Calculations on Zr4LiZn3 (space group P4/mmm) with PBEsol yield a frequency of the lowest Γ-point optical mode (negative values denote imaginary frequencies) of 69.62 cm^-1, an e-ph resistivity at 300 K (I ∥ ab) of 63.13 μΩ-cm, a phonon-limited electrical resistivity ρc at 300 K of 83.45 μΩ-cm, an e-ph coupling constant of 0.531 and a mean free path of electrons at 300 K of 3.121 nm.
With PBEsol, we obtain for Sc₂Sn (space group P6₃/mmc, no. 194) a frequency of the lowest Γ-point optical mode (negative values denote imaginary frequencies) of 77.77 cm^-1.
With HSE03, we obtain for FrPtF6 (space group R-3m) (+2% biaxial strain in the (0001) plane) (remark: doubtful: the cell isn't fully relaxed) a frequency of the lowest Γ-point optical mode (negative values denote imaginary frequencies) of 34.28 cm^-1.
Calculations on Cd₅ZnSe₃Te₃ (space group P3m1, no. 156) with PBEsol yield a frequency of the lowest Γ-point optical mode (negative values denote imaginary frequencies) of 19.19 cm^-1, a mean κ_lat (T = 300 K) of 3.537 W m-1 K-1, an in-plane (⊥ c) lattice thermal conductivity at 300 K of 3.800 W m-1 K-1 and an isotropic average of the lattice thermal conductivity tensor at 300 K in the absence of isotopic disorder of 3.580 W m-1 K-1.
Calculations on Sr₂HfTe₄ (space group Pbam, no. 55) with SevenNet-l3i5+D3(BJ) (machine-learned potential) yield a frequency of the lowest Γ-point optical mode (negative values denote imaginary frequencies) of 17.41 cm^-1.
With HSE06, we obtain for tantalum disilicide (TaSi₂) (space group Fddd, no. 70) a frequency of the lowest Γ-point optical mode (negative values denote imaginary frequencies) of 153.8 cm^-1.
Calculations on Hg4S2SeTe (space group Cm) (on the lattice of Pb4S2SeTe) with r2SCAN yield a frequency of the lowest Γ-point optical mode (negative values denote imaginary frequencies) of -120.2 cm^-1.
With HSE06, we obtain for Ta₂GaC (space group R3m, no. 160) a frequency of the lowest Γ-point optical mode (negative values denote imaginary frequencies) of 110.4 cm^-1.
Calculations on La₄Rh₄PbSi₃ (space group I4mm, no. 107) with PBEsol yield a frequency of the lowest Γ-point optical mode (negative values denote imaginary frequencies) of 67.06 cm^-1.
Calculations on PtNiGa (space group P6₃/mmc, no. 194) with MACE-MPA-0 (machine-learned potential) yield a frequency of the lowest Γ-point optical mode (negative values denote imaginary frequencies) of 67.14 cm^-1.
Calculations on LiIrS₂ (space group P3̄m1, no. 164) with r²SCAN+D3(BJ)-ATM yield a frequency of the lowest Γ-point optical mode (negative values denote imaginary frequencies) of 175.7 cm^-1, an average high-frequency dielectric constant of 10.20 and a n_avg (long-wavelength limit, mean over directions) of 3.194.
Calculations on Ag₂Te₂Se (space group C2/m, no. 12) (+1.2% [100]/[010] shear strain) with HSE06 yield a frequency of the lowest Γ-point optical mode (negative values denote imaginary frequencies) of 36.82 cm^-1.
With MACE-MPA-0 (machine-learned potential), we obtain for Ba₂Mg₂P₂O (space group I4/mmm, no. 139) a frequency of the lowest Γ-point optical mode (negative values denote imaginary frequencies) of 74.15 cm^-1.
Calculations on thallium bismuth disulfide (TlBiS₂) (space group R3̄m, no. 166) (at a pressure of 2 GPa) with PBEsol yield a frequency of the lowest Γ-point optical mode (negative values denote imaginary frequencies) of 49.64 cm^-1.
Calculations on Mn₂CoSn (space group F4̄3m, no. 216) (uniaxial strain ∥ [111]: +2.4%, transverse dimensions constant) with r2SCAN yield a frequency of the lowest Γ-point optical mode (negative values denote imaginary frequencies) of 119.2 cm^-1.
Calculations on In4As3Bi (space group P-43m) with PBEsol yield a frequency of the lowest Γ-point optical mode (negative values denote imaginary frequencies) of 35.57 cm^-1.